{"compound": "(CH₃)₂NNH₂ adsorbed on Mo(110) in the presence of 1.7 preadsorbed ethylbenzene molecules per nm²", "system": "1.75 nm² cell, PhEt: ethylbenzene", "method": "rev-vdW-DF2", "remark": "the search may have missed a lower arrangement of the layer", "adsorbate net charge from Bader charge analysis [e]": -0.02, "adsorption-induced work function change [eV]": -0.43, "largest harmonic frequency of the adsorbed species [cm-1]": 3273}
{"compound": "EtCp adsorbed on Rh(100)", "method": "rev-vdW-DF2", "adsorbate net charge from Bader charge analysis [e]": -0.16, "change in work function due to adsorption of one adsorbate per 1.16 nm² [eV]": -0.87, "largest harmonic frequency of the adsorbed species [cm-1]": 3088}
{"compound": "SiH3SiHSiH3 adsorbed on Si-terminated CoSi2(111) precovered with 4.0 (Cp) per nm²", "system": "1.49 nm² cell", "method": "rev-vdW-DF2", "remark": "a bond is so stretched that an adsorbate may be little more than its pieces; the layer rearranges into a higher form than its reference, and a lower one may exist; the layer has a lower arrangement that the search missed", "adsorbate net charge from Bader charge analysis [e]": -0.05, "adsorption-induced work function change [eV]": 0.13, "largest harmonic frequency of the adsorbed species [cm-1]": 2231}
{"compound": "CH adsorbed on Si-terminated IrSi(011) (b < a < c) precovered with 7.6 Si nm⁻²", "system": "1.57 nm² cell", "method": "rev-vdW-DF2", "adsorbate net charge from Bader charge analysis [e]": -1.87, "adsorption-induced work function change [eV]": -0.17, "largest harmonic frequency of the adsorbed species [cm-1]": 3022}
{"compound": "atomic Co adsorbed on Al/Co-terminated CoAl(110) precovered with 2.2 I per nm²", "system": "0.91 nm² cell", "method": "rev-vdW-DF2", "adsorbate net charge from Bader charge analysis [e]": -0.31, "adsorption-induced work function change [eV]": -0.36, "largest harmonic frequency of the adsorbed species [cm-1]": 229}
{"compound": "Hf(NMe2)4 adsorbed on InP(100)-(2×2), ending in P dimers with one H each", "system": "coverage 0.72 per nm², intact", "method": "r2SCAN+rVV10", "Q_Bader(adsorbate), net [e]": -0.04, "vacuum level shift upon adsorption [eV]": 0.02}
{"compound": "atomic oxygen on the silicon-terminated (112) face of tetragonal WSi₂ precovered with fluorine at 9.6 atoms/nm²", "system": "1.24 nm² cell", "method": "rev-vdW-DF2", "remark": "the surface itself rearranges; may include a further rebuilding of the surface", "adsorbate net charge from Bader charge analysis [e]": -1.61, "adsorption-induced work function change [eV]": 0.07, "largest harmonic frequency of the adsorbed species [cm-1]": 666}
{"compound": "Al(N(CH3)2)3 adsorbed on Al-terminated RuAl(100) precovered with 3.1 N(CH3)2 per nm²", "system": "1.61 nm² cell", "method": "rev-vdW-DF2", "remark": "the layer rearranges into a higher form than its reference, and a lower one may exist; the search may have missed a lower arrangement of the layer", "adsorbate net charge from Bader charge analysis [e]": -0.51, "adsorption-induced work function change [eV]": -0.07, "largest harmonic frequency of the adsorbed species [cm-1]": 3035}